Calculated properties

Calculations on Y5GeP4 [I4/m] with r2SCAN yield an interband ε2 (3 eV) of 7.6 and an interband ε2 (5 eV) of 8.6.

With r2SCAN, we obtain for BaRu2B2 [I4/mmm] an interband ε2 (0.5 eV) of 25, an interband ε2 (0.75 eV) of 11, an interband ε2 (1 eV) of 7.1, an interband ε2 (1.25 eV) of 7.6, an interband ε2 (1.5 eV) of 8.5 and an interband ε2 (2 eV) of 11.

Calculations on La2AgAl3Ge4 [P-4m2] with r2SCAN yield an interband ε2 (0.5 eV) of 50, an interband ε2 (0.75 eV) of 34, an interband ε2 (1 eV) of 31, an interband ε2 (1.25 eV) of 32, an interband ε2 (1.5 eV) of 29 and an interband ε2 (2 eV) of 26.

Calculations on Sc2Cu2Ga [Immm] with r2SCAN yield an interband ε2 (0.5 eV) of 41, an interband ε2 (0.75 eV) of 47, an interband ε2 (1 eV) of 42, an interband ε2 (1.25 eV) of 38, an interband ε2 (1.5 eV) of 25 and an interband ε2 (2 eV) of 12.

Calculations on CsCl-type ZrIr with r2SCAN yield an interband ε2 (3 eV) of 14 and an interband ε2 (5 eV) of 12.

Calculations on Ni8AlP2 [Immm] with r2SCAN yield an interband ε2 (3 eV) of 9.6 and an interband ε2 (5 eV) of 6.9.

With r2SCAN, we obtain for DyRh2Si2 [I4/mmm] an interband ε2 (3 eV) of 9.5 and an interband ε2 (5 eV) of 7.0.

With r2SCAN, we obtain for cubic Laves phase SrIr2 an interband ε2 (0.5 eV) of 50, an interband ε2 (0.75 eV) of 45, an interband ε2 (1 eV) of 37, an interband ε2 (1.25 eV) of 59, an interband ε2 (1.5 eV) of 64 and an interband ε2 (2 eV) of 35.

Calculations on Rh3Ga [Pmmn] with r2SCAN yield an interband ε2 (3 eV) of 19 and an interband ε2 (5 eV) of 6.8.

With r2SCAN, we obtain for MnPdAu2 [P4/mmm] an interband ε2 (3 eV) of 13 and an interband ε2 (5 eV) of 5.2.

With r2SCAN, we obtain for ZrRuGa2 [P21/m] an interband ε2 (0.5 eV) of 44, an interband ε2 (0.75 eV) of 40, an interband ε2 (1 eV) of 35, an interband ε2 (1.25 eV) of 28, an interband ε2 (1.5 eV) of 26 and an interband ε2 (2 eV) of 21.

Calculations on Li6Pt2Cu [R-3m] with r2SCAN yield an interband ε2 (0.5 eV) of 33, an interband ε2 (0.75 eV) of 13, an interband ε2 (1 eV) of 9.3, an interband ε2 (1.25 eV) of 14, an interband ε2 (1.5 eV) of 9.9 and an interband ε2 (2 eV) of 7.1.

With r2SCAN, we obtain for ZrTi5Ru6 [Immm] an interband ε2 (0.5 eV) of 17, an interband ε2 (0.75 eV) of 21, an interband ε2 (1 eV) of 20, an interband ε2 (1.25 eV) of 18, an interband ε2 (1.5 eV) of 20 and an interband ε2 (2 eV) of 36.

Calculations on Hf5Ge3N [P63/mcm] with r2SCAN yield an interband ε2 (0.5 eV) of 45, an interband ε2 (0.75 eV) of 34, an interband ε2 (1 eV) of 24, an interband ε2 (1.25 eV) of 20, an interband ε2 (1.5 eV) of 16 and an interband ε2 (2 eV) of 16.

Calculations on Fe2P-type CoNiP with r2SCAN yield an interband ε2 (3 eV) of 15 and an interband ε2 (5 eV) of 7.8.

With r2SCAN, we obtain for MgTaFe4 [F-43m] an interband ε2 (3 eV) of 18 and an interband ε2 (5 eV) of 8.8.

Calculations on Sc3C2 [R-3m] with r²SCAN+rVV10 yield an interband ε2 (3 eV) of 11 and an interband ε2 (5 eV) of 5.8.

With r2SCAN, we obtain for Ca3AgAl3 [C2/m] an interband ε2 (3 eV) of 6.0 and an interband ε2 (5 eV) of 4.8.

With r2SCAN, we obtain for Ba2Sr2Pd [P4/mmm] an interband ε2 (3 eV) of 5.6 and an interband ε2 (5 eV) of 1.8.

Calculations on La4TaN5 [I4] with r2SCAN yield an interband ε2 (0.5 eV) of 32, an interband ε2 (0.75 eV) of 8.8, an interband ε2 (1 eV) of 7.0, an interband ε2 (1.25 eV) of 5.2, an interband ε2 (1.5 eV) of 3.9 and an interband ε2 (2 eV) of 2.1.

Calculations on Y6BiSb2Se3 [C2/m] with r²SCAN+rVV10 yield an interband ε2 (3 eV) of 9.6 and an interband ε2 (5 eV) of 9.3.

With r2SCAN, we obtain for Ti6Au2ON [Fm-3m] an interband ε2 (3 eV) of 9.7 and an interband ε2 (5 eV) of 7.2.

Calculations on Ca2Au3Si [Cm] with r2SCAN yield an interband ε2 (3 eV) of 9.3 and an interband ε2 (5 eV) of 5.6.

With r2SCAN, we obtain for AuGe2SiP4 [Fmm2] an interband ε2 (3 eV) of 15 and an interband ε2 (5 eV) of 11.

With r2SCAN, we obtain for RbAcPd6O8 [Pm-3] an interband ε2 (0.5 eV) of 16, an interband ε2 (0.75 eV) of 9.7, an interband ε2 (1 eV) of 17, an interband ε2 (1.25 eV) of 16, an interband ε2 (1.5 eV) of 15 and an interband ε2 (2 eV) of 7.3.

With r²SCAN+rVV10, we obtain for Y6GeBi2Te3 [C2/m] an interband ε2 (0.5 eV) of 11, an interband ε2 (0.75 eV) of 2.9, an interband ε2 (1 eV) of 2.0, an interband ε2 (1.25 eV) of 1.9, an interband ε2 (1.5 eV) of 4.5 and an interband ε2 (2 eV) of 8.6.

Calculations on Nb2BC [Cmcm] with r2SCAN yield an interband ε2 (0.5 eV) of 50, an interband ε2 (0.75 eV) of 30, an interband ε2 (1 eV) of 23, an interband ε2 (1.25 eV) of 15, an interband ε2 (1.5 eV) of 15 and an interband ε2 (2 eV) of 21.

With r2SCAN, we obtain for Nb3GeC [Cmcm] an interband ε2 (0.5 eV) of 50, an interband ε2 (0.75 eV) of 42, an interband ε2 (1 eV) of 45, an interband ε2 (1.25 eV) of 38, an interband ε2 (1.5 eV) of 32 and an interband ε2 (2 eV) of 23.

Calculations on Mg6Au5In [Immm] with r2SCAN yield an interband ε2 (3 eV) of 2.5 and an interband ε2 (5 eV) of 3.4.

With r2SCAN, we obtain for Zr2Cu2P3 [C2/m] an interband ε2 (3 eV) of 16 and an interband ε2 (5 eV) of 9.9.

Calculations on V2IrN [R-3m] with r2SCAN yield an interband ε2 (3 eV) of 21 and an interband ε2 (5 eV) of 8.4.

Calculations on SmZn [Pm-3m] with r2SCAN yield an interband ε2 (3 eV) of 13 and an interband ε2 (5 eV) of 4.4.